Computed values

| crystal | system | functional | remark | thermochemical threshold energy at 0 K [eV] |
|---|---|---|---|---|
| gas-phase dissociative ionization e⁻ + HfF(NMe2)2 → HfF(NMe2) + NMe2⁺ + 2 e⁻ | - | r²SCAN-D4//ωB97X-D3(BJ) | not checked against measurements; a ground state's spin is unsure; the ion is taken intact, though it has a lower isomer | 12.70 |
| gas-phase dissociative ionization e⁻ + Rh(Me-amd)(C2H4)2 → Rh(Me-amd)(C2H4)⁺ + C2H4 + 2 e⁻ | Me-amd: N,N'-dimethylacetamidinato | PBE0-D3(BJ)//ωB97X-D3(BJ) | not checked against measurements | 7.98 |
| electron-induced heterolytic cleavage GeHCl → GeCl⁺ + H⁻ in the gas phase | - | r²SCAN-D4//ωB97X-D3(BJ) | not checked against measurements | 9.51 |
| gas-phase ion-pair formation e⁻ + Hf(NH2)(NMe2)3 → Hf(NH2)(NMe2)2⁺ + NMe2⁻ + e⁻ | - | ωB97M-V//ωB97X-D3(BJ) | not checked against measurements | 9.05 |